Calculated properties

HSE gives Ti4PtNiAl6 in Imm2 a volume of 15 Å^3/atom.